Calculated properties

Formula & Symmetry & System & Theory & Remark & Electron-wind coefficient K = Z*_wind ρ for current along the jump (negative for a push along the electron flow) [micro-ohm cm] \\
\hline
elemental ruthenium & P6₃/mmc & Ta solute–vacancy exchange jump into a neighboring Ru site, 2.64 Å jump with fractional vector 0.33, 0.67, 0.5 & LAK + a wind-force scattering model & the same calculation in r2SCAN missed its lab check; its sign is often wrong in transition metals & 129 \\
Mo₃Al₈ & C2/m & single Al self-diffusion hop by the vacancy mechanism, 2.68 Å jump with fractional vector -0.05, -0.5, 0.18, from the 4i Al site whose nearest neighbor is Al at 2.68 Å to the 4i Al site whose nearest neighbor is Al at 2.68 Å, cell with β = 101° & LAK + a wind-force scattering model & the same calculation in r2SCAN missed its lab check; the scattering model may not suit this case; may be far off, as the crystal has few carriers; the calculated sign isn't robust; its sign is often wrong in transition metals & 115 \\
Re2Al & I4/mmm & jump of one host Al atom into a neighboring Al vacancy, 4.22 Å jump with fractional vector -1, 1, 0 & PBEsol + a wind-force scattering model & the same calculation in r2SCAN missed its lab check; its sign is often wrong in transition metals & 70 \\
gold & Fm-3m & Mo solute–vacancy exchange jump into a neighboring Au site, 2.92 Å jump with fractional vector 0, 0.5, 0.5 & RPBE + a wind-force scattering model & the same calculation in r2SCAN missed its lab check; the functionals differ widely; not relaxed in its magnetic state; may depend on the cell's size & -340 \\
molybdenum & Im-3m & Ir solute–vacancy exchange jump into a neighboring Mo site, 2.73 Å jump with fractional vector 0.5, 0.5, 0.5 & r²SCAN + a wind-force scattering model & this method missed its lab check; its sign is often wrong in transition metals & -217 \\
aluminium & Fm-3m & Hf solute–vacancy exchange jump into a neighboring Al site, 2.83 Å jump with fractional vector 0, 0.5, 0.5 & LAK + a wind-force scattering model & the same calculation in r2SCAN missed its lab check & -623 \\
wolfram & Im-3m & Cr solute–vacancy exchange jump into a neighboring W site, 2.74 Å jump with fractional vector 0.5, 0.5, 0.5 & r²SCAN + a wind-force scattering model & this method missed its lab check; the functionals differ widely; its sign is often wrong in transition metals & -272 \\
NiAl₃ & Pnma & single Al self-diffusion hop by the vacancy mechanism, 2.73 Å jump with fractional vector 0.16, 0.11, 0.5, from the 8d Al site to an equivalent one & LAK + a wind-force scattering model & the same calculation in r2SCAN missed its lab check; the calculated sign isn't robust; its sign is often wrong in transition metals & -18 \\